Computed values

HSE gives Pb2Zn3CdO6 in #5 a computed smallest direct gap of 2.757 eV.
HSE gives AlIn3S4 in #221 a formation energy of -0.39 eV/atom.
DFT-LDA gives Si3Ge2Sn in #44 a longitudinal speed of sound in a polycrystal of 5.874 km/s, a transverse speed of sound in a polycrystal of 3.524 km/s and an elastic Debye temperature of 412.5 K.
r2SCAN+SOC predicts that Zr2CN in #59 has a volume of 12.6 Å³/atom.
SG4 predicts that Ca3AlN3 in #123 (+2% axial strain in the [001] direction) has a lowest optical phonon at the zone centre (negative if imaginary) of 115.8 cm⁻¹.
MACE-MPA-0 (machine-learned potential) predicts that Y2NiIn in #123 (remark: without LO-TO splitting) has a highest zone-center phonon of 145 cm-1.
HSE gives zinc-blende MgSe in F-43m a computed smallest direct gap of 3.638 eV. As measured, MgSe (F-43m) has a band gap of 4.05 eV (zinc blende, 300 K).
PBEsol+DMFT gives Mg3MoP4 in #31 (-1% axial strain in the [100] direction) a largest lasting moment of a d shell in the paramagnet of 0.000 μB and a largest instantaneous moment of a d shell of 1.747 μB.
HISS gives HfZr2Rh in #123 a density of states within about 0.2 eV of the Fermi level of 0.789 states/eV per atom and a mean Fermi velocity of 3.647 10⁵ m/s.
r2SCAN+D3(BJ) predicts that HfNbSe2Te2 in #164 (constrained to the HfTiSe2Te2 lattice) has a lowest optical phonon at the zone centre (negative if imaginary) of 27.57 cm⁻¹.
HSE predicts that BaCa3Te4 in #123 has a density of 4.474 g/cm³, a mean distance to the nearest neighbour of 3.189 Å, a lattice constant a of 4.669 Å, a lattice constant c of 13.07 Å and a mean distance from the Te site to its 6 nearest neighbours of 3.291 Å.
DFT-LDA predicts that Sn2ZrF8 in #12 has a formation energy of -3.12 eV/atom.